Calculated properties

At the PBEsol level, Sn_Tl in KTlTe2 (#140) (1 in 8) (remark: doubtful: it includes the strain energy of another functional's geometry) shows a substitution energy of -0.44 eV.

According to HSE06, Ga2GeSe (#122) has a theoretical bandgap energy of 1.12 eV.

At the HSE06+D3(BJ) level, a sheet of Hf2VTe6 (C2/m) (1 layer) (remark: doubtful: it includes the strain energy of another functional's geometry) shows a ΔHf of -0.62 eV/atom.

According to PBEsol, Hf2Ir(100) (#139) (6.5 Å film) has an electronic density of states near the Fermi level (within about 0.2 eV) of 1.034 states/eV per atom.